Calculated properties

Task: estimate the DFT (LDA) result for Ba2CuAgGe6 (Amm2, orthorhombic).
Answer: volume 21 Å³/atom

Q: What does DFT-HSE06 give for SrBr2 (Pnma)?
A: The computed band gap is 5.6 eV.

Task: estimate the DFT-r2SCAN result for Au2ZnSiS4 (Pmn21, orthorhombic).
Answer: formation energy -0.4 eV/atom

Q: What does DFT-PBEsol give for Rb6Te2SeS (P3, trigonal) (remark: doubtful)?
A: The electron effective mass is 0.43 m_e.

Task: estimate the DFT-r2SCAN result for Sc2C (discandium carbide) (P63mc, hexagonal).
Answer: formation energy -0.6 eV/atom

Task: estimate the optB88-vdW result for IrGe (Pnma, orthorhombic).
Answer: density of states within about 0.4 eV of the Fermi level 0.510 states/eV per atom

Q: What does DFT-HSE06 give for Li4AgAu3S4 (C2/m, monoclinic)?
A: The computed band gap is 2.2 eV.

Task: estimate the DFT-PBEsol result for ZrGa2Ge (P4/mmm) (remark: without LO-TO splitting).
Answer: highest zone-center phonon 216 cm-1